First-principles data

NbP(001) [I4₁md]/GaN(101̄0) [P6₃mc] | r²SCAN+rVV10 (remark: this method failed a lab check: work of separation) | work of separation: 1.48 J/m²